We ran HSE06 on cubic Cr3Sn (Pm-3n) (remark: doubtful: it includes the strain energy of another functional's geometry) and found that its formation energy is 1.1 eV per atom.
We ran r2SCAN on monoclinic Zn6S2Se3Te (Pm) and found that its formation energy is -0.8 eV per atom.
When Ca2Sn3O8 (C2/m) is calculated with SevenNet-l3i5 (machine-learned potential), the formation energy is -2.1 eV per atom.
We ran AM05 on MgTaRu2 (Fm-3m) (remark: doubtful: it includes the strain energy of another functional's geometry) and found that its formation energy is -0.3 eV per atom.
When orthorhombic Nb4Ru2CoCu (Amm2) is calculated with PET-OMat-S (machine-learned potential), the formation energy is -0.1 eV per atom.
We ran SOGGA on tetragonal CdHg2ZnTe4 (I-4) and found that its formation energy is -0.2 eV per atom.
When monoclinic AgGaOS (P2_1/c) is calculated with MACE-MPA-0 (machine-learned potential), the formation energy is -1.0 eV per atom.
We ran HSE06 on TaVB4 (Pmma) and found that its formation energy is -0.7 eV per atom.